Computed values

DFT-PBEsol gives GaAlAsSb (No. 25) a K0 of 60 GPa.